Simulation summary

Task: estimate the PBEsol on r2SCAN geometries result for lanthanum diffusion via vacancies in TiRu in Pm-3m (substitutional on the Ti site, paired with a Ti vacancy, chemical potentials limited by the elemental phases or spontaneous vacancy formation, competing compounds neglected) (remark: the same calculation in r2SCAN missed its lab check; an upper bound; diffusion in real samples may be far faster).
Answer: activation energy of diffusion with equilibrium vacancies, Ru-rich 4.32 eV and activation energy of diffusion with equilibrium vacancies, Ti-rich 5.83 eV

Task: estimate the PBEsol on r2SCAN geometries result for Zr migration by the vacancy mechanism in Ru2Al3 in I4/mmm (on Al's site, paired with a vacancy of Al, rich limits set by the pure elements or spontaneous vacancies, ignoring other compounds) (remark: the same calculation in r2SCAN missed its lab check; a lower, disordered structure isn't counted; an upper bound; diffusion in real samples may be far faster).
Answer: activation energy of diffusion with equilibrium vacancies, Ru-rich 3.34 eV and activation energy of diffusion with equilibrium vacancies, Al-rich 4.46 eV